At the DFT-PBEsol level, tetragonal MgGa<sub>2</sub>Ge<sub>2</sub> (I4/mmm) shows a density of states within about 0.2 eV of the Fermi level of 0.351 states/eV per atom, an elastic constant C11 of 68.00 GPa, an elastic constant C12 of 71.80 GPa, an elastic constant C13 of 39.51 GPa, an elastic constant C33 of 108.1 GPa and an elastic constant C44 of 5.49 GPa.
At the DFT-PBEsol level, hexagonal InGaO<sub>3</sub> (uniaxial [11-20] strain of -0.75%) shows a static dielectric constant of 12.7.
At the DFT-HSE06 level, cubic Cu<sub>3</sub>Ge (Pm-3m) shows a density of states within about 0.2 eV of the Fermi level of 0.234 states/eV per atom and a mean Fermi velocity of 13.12 10⁵ m/s.
At the DFT-PBEsol level, hexagonal Zn<sub>4</sub>InGaO<sub>7</sub> (P6<sub>3</sub>/mmc) (uniaxial [1-100] strain of +3%) shows a computed band gap of 0.92 eV. Measurements on Zn4InGaO7 (amorphous) find an optical gap of 2.85 eV (298 K, nominal target composition, film Zn content differs, Tauc plot).
At the DFT-HSE06 level, PbSi2CGe2 (P3m1) shows a density of states within about 0.2 eV of the Fermi level of 0.026 states/eV per atom, a shear modulus (Hill average) of 60.48 GPa, a Young's modulus (Hill average) of 146.7 GPa, an elastic constant C11 of 177.2 GPa, an elastic constant C12 of 44.95 GPa and an elastic constant C13 of 31.76 GPa.
At the PET-MAD-S 1.6 (machine-learned potential) level, MgCd4ZnSe6 (P3m1) shows a volume of 27.4 Å³/atom.
At the DFT-r2SCAN level, monoclinic HgTl<sub>2</sub>PbCl<sub>4</sub> (C2/m) (-2% equibiaxial strain in (100)) shows a lowest optical phonon at the zone centre (negative if imaginary) of 21.51 cm⁻¹, a mean electronic relative permittivity of 4.679 and a long-wavelength refractive index (mean over directions) of 2.163.
According to vdW-DF-cx, In7P2As5 (R3m) (remark: doubtful: it includes the strain energy of another functional's geometry) has a formation energy of -0.19 eV/atom.